First-principles data

Formula  Symmetry  System  Method  Remark  Result
1T-vanadium ditelluride  -  -4.5% (0001) biaxial strain  HSE06+D3(BJ)  -  lowest optical phonon frequency at Γ (imaginary shown as negative) 42.28 1/cm
Ba2SrCaSe4  Cmmm  -  DFT-r2SCAN  -  heat of formation -2.30 eV per atom
rhombohedral Mg2Zn3S4Te  No. 160  -  DFT-PBEsol  doubtful: the gap is so narrow that the bands may be crossed or inverted  computed minimum vertical band gap 0.116 eV
BeCdSn2SbAs3  Cm  -3.6% biaxial strain in the (001) plane, other dimensions held  DFT-PBEsol  -  lowest optical phonon frequency at Γ (imaginary shown as negative) 39.07 1/cm
trigonal Cd2Hg4STe5  No. 156  +1.5% [1-100] uniaxial strain, lateral dimensions fixed  DFT-PBEsol  -  lowest optical phonon frequency at Γ (imaginary shown as negative) 14.75 1/cm
rhombohedral Mg3Sc2O6  No. 160  -  DFT-PBEsol  -  elastic stiffness coefficient c13 79.85 GPa; elastic stiffness coefficient c33 210.7 GPa; elastic stiffness coefficient c44 55.76 GPa; polycrystalline Poisson's ratio ν (Hill average) 0.321; polycrystalline P-wave velocity 8.162 km/s; aggregate shear-wave velocity VS 4.190 km/s
orthorhombic Ge2AlTaO6  No. 25  -  DFT-HSE06  -  computed energy band gap 2.92 eV
tetragonal SrYZn  No. 139  -  r2SCAN+SOC  -  heat of formation -0.13 eV per atom
trigonal Y3As2Bi  No. 164  +0.8% (0001) biaxial strain  DFT-r2SCAN  without LO-TO splitting  highest Γ-point phonon frequency 200 1/cm
cubic TiAuGa  No. 216  -  DFT-PBEsol  -  computed minimum vertical band gap 0.926 eV
orthorhombic MgHg2Cd2S5  No. 44  -  GW (G₀W₀@PBEsol)  -  computed minimum vertical band gap 1.193 eV
RbKTl2Au4Te4  C2/m  -  TM  doubtful: it includes the strain energy of another functional's geometry  heat of formation -0.34 eV per atom